Simulation summary

Calculations on CoNi2Cu3 (Pmmm) (-3% uniaxial strain along [010]) with GGA-PBE yield a volume of 11.4 Å3/atom.

Calculations on double perovskite LiO6ReSr2 (#225) with GGA-PBE yield a volume of 12.4 Å3/atom.